DFT results

r²SCAN run on Ca3(BO3)2 (R-3c) (remark: without LO-TO splitting) finished: ω_max(Γ) = 1275 cm⁻¹
r²SCAN+U run on rhombohedral Bi1 Co3 Mg1 O8 (R-3m) (remark: without LO-TO splitting) finished: ω_max(Γ) = 653 cm⁻¹
r²SCAN run on trigonal As1 Au1 O6 Te1 (P-31c) (remark: has imaginary modes; without LO-TO splitting) finished: ω_max(Γ) = 681 cm⁻¹
r²SCAN+rVV10 run on CrSbSe3 (P21/m) (remark: without LO-TO splitting) finished: ω_max(Γ) = 264 cm⁻¹
r²SCAN run on rhombohedral Cr1 Cu1 S2 (R3m) (remark: without LO-TO splitting) finished: ω_max(Γ) = 409 cm⁻¹
r²SCAN run on monoclinic H5 K1 O8 P2 (P2_1/c) (remark: without LO-TO splitting) finished: ω_max(Γ) = 3151 cm⁻¹
r²SCAN+U run on cubic Co1 F3 Tl1 (Pm-3m) (remark: without LO-TO splitting) finished: ω_max(Γ) = 381 cm⁻¹
r²SCAN run on CuAl2-type Cr2B (remark: has imaginary modes; without LO-TO splitting) finished: ω_max(Γ) = 671 cm⁻¹
r²SCAN run on Ca3W2N6 (I4/mmm) (remark: has imaginary modes; without LO-TO splitting) finished: ω_max(Γ) = 941 cm⁻¹
r²SCAN run on tetragonal Hf1 Mg1 Mo1 O6 (P4_2nm) (remark: has imaginary modes; without LO-TO splitting) finished: ω_max(Γ) = 855 cm⁻¹
r²SCAN run on α-CsReO4 (I4_1/amd) (remark: has imaginary modes; without LO-TO splitting) finished: ω_max(Γ) = 1005 cm⁻¹
r²SCAN+rVV10 run on tetragonal Al1 Cu1 Ge1 Te4 (I-4) (remark: without LO-TO splitting) finished: ω_max(Γ) = 317 cm⁻¹